Calculations on an originally pristine β-phase Si3N4(10-10) surface that has adsorbed 0.8 HF per square nanometer (1.32 nm² surface cell) with r2SCAN+rVV10 (remark: a rebuilt layer, which a real surface needn't reach; from a provisional projection) yield a mean H-N ICOHP (added H bonded to 1 N) of -8.62 eV and a mean H-N bond order ICOBI (added H bonded to 1 N) of 0.81.